We ran LAK on r²SCAN geometries on an O atom (bonded to 2 Ga and 2 Zn; 3.72 Å from the defect) at an O vacancy (charge 0; the missing O was bonded to 2 In, 1 Ga and 1 Zn; nearest metals Ga at 1.5 Å, Zn at 2.2 Å, In at 2.3 Å, In at 2.8 Å and Ga at 3.3 Å) in InGaZnO4 quenched into the amorphous state at 270 K ps⁻¹ (remark: such values missed their lab check; a learned potential made the glass) and found that its quadrupole coupling C_Q of ¹⁷O is 2.45 MHz.

When the second transition state in the aqueous cleavage of the Si-N bond of Si(OH)2-NH in the ring Si(OH)2NH(SiH2NH)2 (a cluster model of silicon nitride) by HF2⁻ (3 further explicit waters, etchant at 1 mol/L, associative path; at this point: Si-N breaks) is calculated with B3LYP-D4/C-PCM, the Si-N distance (bond to the leaving group) is 2.392 Å and the magnitude of the imaginary frequency is 172 cm-1.

We ran HSE06 + transition-state theory with a kT/h prefactor on a Si dangling bond (backed by two N and one O) near the interface of Si2N2O on Si(001) (3.4 Å into the amorphous Si2N2O from interface 2, total charge 0, reaction: Si-H + NH3 → Si-NH2 + H2) (remark: one path at one site in one model; the bonds that change differ from those named; not checked against measurements) and found that its log10 of the zero-point-corrected forward rate per second (at 125 °C) is -16.1, its log10 of the zero-point-corrected forward rate per second (at 400 °C) is -4.0, its log10 of the zero-point-corrected reverse rate per second (at 125 °C) is 0.9 and its log10 of the zero-point-corrected reverse rate per second (at 400 °C) is 6.0.

When a Ga atom (bonded to 5 O; 2.31 Å from the defect) at interstitial H (charge +1; as a hydroxyl; nearest metals Ga at 2.3 Å, Ga at 2.4 Å, Ga at 2.4 Å, Ga at 2.8 Å and Ga at 3.0 Å) in Ga2O3 in the amorphous state is calculated with LAK on r²SCAN geometries (remark: such values missed their lab check; a learned potential made the glass), the quadrupole coupling C_Q of ⁷¹Ga is 15.5 MHz.

When the point defect C_O in ordered Hf0.5Zr0.5O2 in P21 (ordered alloy, lattice site 2a, coordination shell Zr ×2, Hf ×2, O ×4 at avg. 2.38 Å) is calculated with r²SCAN with HSE06 band edges (remark: such peaks were too low in GaN), the emission peak if radiative (hole capture at charge +2) is 1.56 eV.

When one He atom in fluorosilicate glass (SiOF) with 7% F (modelled as Si36F8O68) (at one cell's lowest site, centred 2.91 Å from the nearest atom of the undisturbed glass, closest contact He to O 2.92 Å) is calculated with r²SCAN on r²SCAN+rVV10 geometries (remark: not checked against measurements; the glass is a bond-switching model), the solution energy (from the free gas, negative if bound) is 0.00 eV.

When (2,4-dimethylpentadienyl)(ethylcyclopentadienyl)ruthenium adsorbed on a full inhibitor layer of butylphosphonic acid (bound by BuPO3H2 + OH* → PC4H10O3* + H2O; 3.4 per nm²) on amorphous SiO2 with 4.1×10¹⁴ OH/cm² (cell footprint 1.45 nm²) is calculated with transition-state theory on optB88-vdW//r²SCAN+rVV10 (remark: not checked against measurements; one patch of a glass that a learned potential made; the slab has a lower form; with estimated vibrations), the Arrhenius activation energy of molecular desorption (250 °C) is 0.96 eV, the log10 of the rate constant of molecular desorption in s⁻¹ (150 °C) is 7.4, the log10 of the rate constant of molecular desorption in s⁻¹ (250 °C) is 9.6 and the log10 of the rate constant of molecular desorption in s⁻¹ (350 °C) is 11.1.

When the (N_O–H_i) defect complex in zircon-type HfSiO4 (charge +2, C1 symmetry, local vibrational mode: the 3rd highest of 4, an asymmetric O-N-Si stretch, in a phonon gap) is calculated with RPBE at r²SCAN's lattice (remark: its lab check passed, but had no case like this), the harmonic wavenumber is 821 cm-1.

We ran DLPNO-CCSD(T)/CBS//B3LYP-D4 plus ωB97M-V/SMD solvation on the aqueous reaction H2O2 + [Si(OH)3(OGa(OH)3)]⁻ → [Ga(OH)3(OOH)]⁻ + Si(OH)4 (undissociated molecules at 1 mol/L in pure water, no explicit solvent) (remark: checked against only a few measurements) and found that its Gibbs energy of reaction at 25 °C is 20.1 kJ/mol.

We ran PBEsol at r²SCAN's lattice on C on Al's site next to interstitial H in alpha-Al2O3 in R-3c (charge +2, C1 symmetry) (remark: may depend on the cell's size and k-points) and found that its bond length H-O (at the defect) is 1.043 Å, its distance H···O (to the nearest acceptor that the defect's H faces) is 1.552 Å and its mean distance from C to 3 O neighbours (for the defect's C) is 1.293 Å.

When the gas-phase reaction Se(OEt)2 → Se(OH)(OEt) + C2H4 is calculated with ωB97M-V//PBE0-D3(BJ) (remark: not checked against measurements), the activation enthalpy at 298 K (one step) is 248.9 kJ/mol, the Gibbs energy of activation at 298 K and 1 bar (one step) is 246 kJ/mol, the Gibbs energy of activation at 500 K and 1 bar (one step) is 244 kJ/mol and the Gibbs energy of activation at 700 K and 1 bar (one step) is 241 kJ/mol.

When an O atom (of a hydroxyl; neighbours Ga at 2.06 Å (which has 5 O), Zn at 2.09 Å (5 O), Zn at 2.10 Å (4 O); H at 0.992 Å; 0.99 Å from the defect) at interstitial H (charge -1; as a hydroxyl; nearest metals Zn at 2.5 Å, Ga at 2.5 Å, In at 2.8 Å, Zn at 2.8 Å and In at 3.0 Å) in amorphous 2:2:1 indium-gallium-zinc oxide is calculated with HSE06 on r²SCAN geometries (remark: such values missed their lab check; a learned potential made the glass; metals trap two of the electrons, and in HSE06 such forms are almost never as stable as charge +1), the quadrupole coupling C_Q of ¹⁷O is -4.45 MHz and the field-gradient asymmetry η is 0.30.

We ran ωB97M(2) with measured sublimation enthalpies on the reaction MoO2(acac)2(g) + 11 H2O2(g) → Mo(s) + 10 CO(g) + 18 H2O(g) (acac: acetylacetonate) (remark: the same calculation in ωB97M-V missed its lab check) and found that its reaction enthalpy at 298 K is -27.96 eV.

We ran r²SCAN+rVV10 on the reaction Si-N + NH3 → Si-NH2 + H-N of one molecule with one Si-N bond in H-containing amorphous SiBCN (8 at.% H, simulated as Si28B24N54C8H10) (one representative bond, d(Si–N) = 1.75 Å, forming ∠Si–N–Si = 99° and 125°, attacked Si bound to 4 N, leaving N to 3 Si) (remark: the glass is a bond-switching model; this glass's gap and easiest reactions may be those of defects; the attacked bond doesn't fully break) and found that its zero-point correction to the transition-state energy (relative to the free gas and the empty glass) is 0.02 eV.

We ran HSE06 + transition-state theory with a kT/h prefactor on •Si≡(Ge,O,Si) dangling bond near the interface of the HfO2/SiO2/Si0.75Ge0.25(001) stack with the Si0.75Ge0.25 strained to Si (0.6 Å into the Si0.75Ge0.25 from interface 1, the upper (001) face of Si0.75Ge0.25 against SiO2, total charge 0, reaction: Si• + H2 → Si-H + H) (remark: one path at one site in one model; the released atom ends up bonded, not free; this method missed its lab check) and found that its log10 of the zero-point-corrected forward rate per second (at 125 °C) is 3.3, its log10 of the zero-point-corrected forward rate per second (at 400 °C) is 7.5, its log10 of the zero-point-corrected reverse rate per second (at 125 °C) is 4.1 and its log10 of the zero-point-corrected reverse rate per second (at 400 °C) is 8.0.

We ran B2GP-PLYP-D3(BJ)//ωB97X-D3(BJ) on the gas-phase dissociative ionization e⁻ + SnH2(tBu) → SnH(tBu) + H⁺ + 2 e⁻ (remark: not checked against measurements) and found that its thermochemical threshold energy at 0 K is 15.52 eV.

We ran LAK on r²SCAN geometries on ZnO:In (P63mc, [In] = 2.6×10²¹ cm⁻³, 6.25% of Zn sites) (neutral dopants on a regular lattice, r2SCAN cell of the dopant-free crystal, SOC off) (remark: not checked against measurements) and found that its calculated band gap of the undoped host is 1.464 eV.

When the point defect Va_Si in sinoite (Si2N2O) (charge -3, spin 1/2, about C1 symmetry, nucleus: N with 2 Si at 1.63 to 1.64 Å, 2.77 Å from the atom with the most spin) is calculated with HSE06, the net p spin on the atom (in its PAW sphere) is 0.123 electrons.

We ran r²SCAN+rVV10 on vacancy-compensated Sc-doped Pca2₁ ZrO2, Sc on 6.25% of cation sites and vacancies on 1.56% of O sites ((111) layer under equibiaxial strain of +1%, one Zr30Sc2O63 special quasi-random cell, domain-wall-free switching with interchange of spacer and polar sublayers) and found that its mean travel of the anions relative to the cations is 0.515 Å and its effective charge of an anion over its travel is -1.96 e.

When a vacant Al site on the (111) surface of cubic L12 Al3Lu with mixed Al/Lu termination (surface reconstruction not considered) is calculated with PBEsol + transition-state theory with r²SCAN vibrations (remark: the same calculation in r2SCAN missed its lab check on pure metals' adatoms; this ideal face wouldn't be stable in equilibrium), the log10 of the defect's own diffusion coefficient in cm²/s at 300 °C is -11.0, the log10 of the surface mass-transport diffusivity δD in cm³/s at 100 °C (stoichiometric crystal) is -36.5, the log10 of the surface mass-transport diffusivity δD in cm³/s at 300 °C (stoichiometric crystal) is -26.8 and the log10 of the surface mass-transport diffusivity δD in cm³/s at 400 °C (stoichiometric crystal) is -24.1.

When a surface Hf atom (bonded to 6 O, and to O of the adsorbate; 3.1 Å below the adsorbate-free surface's top heavy atom; one of 2 alike) beside adsorbed atomic O on a-HfO2 with OH coverage of 6.7 nm⁻² (coverage 0.84 × 10¹⁴ cm⁻²) is calculated with r²SCAN+rVV10 (remark: one small patch, and a learned potential made the glass; a bond of the surface opens), the shortest bond length Hf-O is 2.05 Å, the longest bond length Hf-O is 2.22 Å and the bond length Hf-O (to the adsorbate) is 2.18 Å.

When the gas-phase ion-pair formation e⁻ + YCl2(SMe) → YCl(SMe)⁺ + Cl⁻ + e⁻ is calculated with ωB97M-V//ωB97X-D3(BJ) (remark: not checked against measurements), the thermochemical threshold energy at 0 K is 7.95 eV.

When gaseous IrCp(CNMe) (name: (cyclopentadienyl)(methyl isocyanide)iridium) is calculated with binary-encounter-Bethe (BEB) theory on Hartree-Fock orbitals with an ωB97M-V threshold (remark: not checked against measurements; Hartree-Fock's electronic state may differ from DFT's; a ground state's spin is unsure), the total electron-impact ionization cross section at 8 eV is 0.547 Å², the total electron-impact ionization cross section at 10 eV is 1.52 Å², the total electron-impact ionization cross section at 12 eV is 3.06 Å², the total electron-impact ionization cross section at 15 eV is 5.49 Å², the total electron-impact ionization cross section at 20 eV is 10.1 Å² and the total electron-impact ionization cross section at 30 eV is 17.1 Å².

We ran transition-state theory on HSE06-D3(BJ)//r²SCAN+rVV10 on the reaction SiH2* → SiH* + H* (decomposition of an adsorbed fragment; the group's H moves to a surface Si atom that is bonded to its site) bridging neighbouring atoms of two dimers in one row (Ge and Ge) on otherwise bare Si(001)-(2×1) (cell cross-section 2.36 nm² parallel to the surface) (remark: r2SCAN+rVV10 missed its lab check on barriers; a state with two lone dangling bonds may have a lower, spin-polarized form) and found that its log10 of the rate constant of crossing the barrier in s⁻¹ (400 °C) is 4.9, its log10 of the rate constant of crossing the barrier in s⁻¹ (600 °C) is 6.8, its log10 of the rate constant of crossing the barrier in s⁻¹ (800 °C) is 8.0 and its log10 of the rate constant of crossing the barrier in s⁻¹ (1000 °C) is 8.8.

We ran LAK + Boltzmann transport with a constant mean free path on HfGa2 in I41/amd (structure optimized with r2SCAN) (remark: not checked against measurements) and found that its transverse orbital magnetoresistance Δρ/ρ (averaged over three axes, with field times mean free path at 100 T nm) is 3.1 %, its transverse orbital magnetoresistance Δρ/ρ (averaged over three axes, with field times mean free path at 1000 T nm) is 57 %, its longitudinal orbital magnetoresistance Δρ/ρ (averaged over three axes, with field times mean free path at 100 T nm) is 1.5 % and its longitudinal orbital magnetoresistance Δρ/ρ (averaged over three axes, with field times mean free path at 1000 T nm) is 25 %.

When the reaction 4 RuAl(s) + Ru(acac)3(g) → 2 Al2O3(s) + 5 Ru(s) + 39/4 C(s) + 21/4 CH4(g) (acac: acetylacetonate) is calculated with r²SCAN+rVV10//rev-vdW-DF2 (remark: this method missed its lab check, putting depositions too far uphill), the electronic reaction energy is -20.81 eV, the reaction free energy with each gas at 1 bar (200 °C) is -22.72 eV, the reaction free energy with each gas at 1 bar (300 °C) is -23.04 eV and the reaction free energy with each gas at 1 bar (400 °C) is -23.33 eV.

We ran ωB97M-V//ωB97X-D3(BJ) on the gas-phase dissociative ionization e⁻ + SeMe(SMe) → Se(SMe) + CH3⁺ + 2 e⁻ (remark: not checked against measurements) and found that its thermochemical threshold energy at 0 K is 12.04 eV.

When the self-trapped-hole peroxide state (q = +2) in a-In-Ga-Zn-O with In:Ga:Zn = 4:2:3 (in the few-Å vicinity of a VBM O atom, initially threefold coordinated (Ga 1.83 Å, Zn 1.89 Å, Zn 1.92 Å)) is calculated with DD-PBE0 (remark: a learned potential made the glass; not checked against measurements, and a related check on crystals missed; a single hole may be bound too weakly; one site in one model), the effective correlation energy U is -1.00 eV.

When a free-standing 0.62 nm thick (001) film of Ru2Si in Pnma (10 atomic layers thick, terminated on each side by Si 0.24 Å above the next Ru plane before relaxation, current in the [010] direction at 300 K) is calculated with r2SCAN (remark: not checked against measurements), the ballistic conductance per width (Fermi level shifted by -0.2 eV) is 5.29 G₀/nm, the ballistic conductance per width (Fermi level shifted by -0.1 eV) is 4.58 G₀/nm, the ballistic conductance per width (Fermi level shifted by +0.1 eV) is 5.73 G₀/nm and the ballistic conductance per width (Fermi level shifted by +0.2 eV) is 6.60 G₀/nm.

We ran HSE06 on r²SCAN geometries on arsenic-doped silicon (Fd-3m) with a substitutional dopant concentration of 7.7×10²⁰ cm⁻³ (1.56 at.%) (neutral dopants on a regular lattice, r2SCAN cell of the dopant-free crystal, SOC off) (remark: this method missed its lab check) and found that its calculated change in the band gap on doping (between the host-like band edges) is -0.028 eV.

We ran rev-vdW-DF2//r²SCAN+rVV10 on the reaction MoOF3* + H2 → MoHOF2* + HF on β-Si3N4(0001) with 6.0 OH and 6.0 NH per nm², carrying the product of O-H* + MoOF4 → O-MoOF3* + HF (1.50 nm² cell) (remark: not checked against measurements; the precursor's own reaction is doubtful; the slab has a lower form) and found that its activation barrier (from the adsorbed state) is 1.53 eV, its transition-state energy (relative to the separated reactants) is 1.44 eV, its reaction energy (from the separated reactants to the adsorbed products) is 0.81 eV, its reaction energy (from the separated reactants to the separated products) is 1.41 eV, its reaction energy (from the separated reactants to the separated products, with the surface annealed) is 1.37 eV and its desorption energy of the gaseous product is 0.60 eV.

We ran r²SCAN+rVV10 on r²SCAN geometries on an extra Cu atom in hydrogenated amorphous silicon carbide (SiC:H) with 42% H (mean over cells' lowest sites) (remark: not checked against measurements; the glass is a bond-switching model) and found that its transition level above valence band (+1/0) is 0.96 eV and its transition level above valence band (0/-1) is 1.46 eV.